Calculated properties

crystal & space group & method & remark & result \\
\hline
CoCu8 & I4/mmm, #139 & EAM (force field) & - & elastic constant C44 79.74 GPa; Poisson's ratio (Hill average) 0.332; longitudinal speed of sound in a polycrystal 4.764 km/s; transverse speed of sound in a polycrystal 2.391 km/s; elastic Debye temperature 351.2 K \\
CsCl-type MnPd & - & GGA-PBEsol & not the ground state; doubtful & mean Fermi velocity 4.894 10⁵ m/s \\